Simulation summary

formula  case  functional  remark  Si-H bond distance [angstrom]  Si-N bond distance [angstrom]  d_min(Si_ads–Mo_surf) [angstrom]  largest Si(adsorbate)–Mo(surface) bond distance [angstrom]  z coordinate relative to the highest non-hydrogen atom of the slab without adsorbate [angstrom]
Mo(110) (clean surface)  Si atom (bonded to 2 H and 2 N, and to 4 Mo of the surface) of intact adsorbed SiH2(NHtBu)2, coverage 0.65 per nm²  r2SCAN+rVV10  at best metastable, as a reacted form is lower  1.68  1.80  2.49  2.88  1.9